PET-MAD-S 1.6 (machine-learned potential) gives cubic BiIn2PbZr12 (Fm-3) a shear modulus (Hill average) of 48.70 GPa, a Young's modulus (Hill average) of 124.2 GPa, an elastic constant C11 of 169.6 GPa, an elastic constant C12 of 52.94 GPa, an elastic constant C44 of 43.16 GPa and a Poisson's ratio (Hill average) of 0.275.
HSE06 gives monoclinic Ba2OS (C2/m) (P2/m-ordered, unlike-pair fraction 25%) a volume of 26 Å³/atom.
PET-OMat-S (machine-learned potential) predicts that tetragonal Mo5Ti3 (P4/mmm) ((110) biaxial strain, ε = -1.2%) has a volume of 16 Å³/atom.
PBEsol gives tetragonal Ag5Al2 (I4/mmm) a volume of 16 Å³/atom.
r2SCAN predicts that monoclinic Ca2ClN2 (C2/c) has a density of 2.804 g/cm³, a mean distance to the nearest neighbour of 1.997 Å, a lattice constant a of 13.93 Å, a lattice constant b of 3.905 Å, a lattice constant c of 6.430 Å and a β of the conventional cell of 103.4 °.
r2SCAN gives tetragonal Au4Ca5Mg (P4/mmm) (-2.4% uniaxial deformation along [001]) a mean transverse strain of 0.730 %.
PET-OMAD-S (machine-learned potential) predicts that V3C (Cmcm) has a volume of 11 Å³/atom.
r2SCAN predicts that tetragonal CaGa3Li (I-4m2) has a lattice constant a of 4.202 Å, a lattice constant c of 10.97 Å, a density of 4.393 g/cm³, a mean distance to the nearest neighbour of 2.669 Å, a shortest distance from Ga to its first shell of neighbours of 2.481 Å and a longest distance from Ga to its first shell of neighbours of 2.583 Å.
r2SCAN predicts that Ta3W2Co (Cmmm) (remark: doubtful: it includes the strain energy of another functional's geometry) has a formation energy of -0.1 eV/atom.
SevenNet-0 (machine-learned potential) gives rhombohedral Mg2Se3Te2Zn3 (R3m) an elastic constant C44 of 15.87 GPa, a Poisson's ratio (Hill average) of 0.327, a longitudinal speed of sound in a polycrystal of 3.978 km/s, a transverse speed of sound in a polycrystal of 2.018 km/s and an elastic Debye temperature of 223.3 K.
r2SCAN predicts that tetragonal Br5ClRb2Zr (I4mm) (remark: doubtful) has a mean electron effective mass of 1.64 m_e.
r2SCAN predicts that Pb3GeO8 (P2) (-3% biaxial strain in the (001) plane) (remark: doubtful) has an energy relative to the unstrained cell of 17.89 meV/atom.
HSE06 predicts that cubic Cl6MnRb2 (Fm-3m) (two-up, two-down spin sequence) has a computed band gap of 2.3 eV.
BEEF-vdW predicts that RhCu2Al4 (Cmmm) has a computed band gap of 0.0 eV.
MACE-MPA-0 (machine-learned potential) gives orthorhombic CPtSiSn (Pmm2) a volume of 17 Å³/atom.
r²SCAN+D3(BJ) predicts that WCl3Br (C2/m) has a volume of 24 Å³/atom.